Calculated properties

crystal & system & theory & remark & desorption energy of the gaseous product [eV] \\
\hline
α-cristobalite SiO2(101) with 4.9 single silanols per nm² & etch step (*CH2)2(*O)SiF + HF(g) + NH3(g) → (*CH2)2SiF2 + *OH + NH3(g) (HF breaking the Si-O back bond, with NH3 as the proton's relay; CH2 in place of two of the site's O neighbours), 1.63 nm² cell & HSE06-D3(BJ)//r2SCAN+rVV10 with a CCSD(T) cluster correction & not checked against measurements; a better way to the gas may need less & 0.40 \\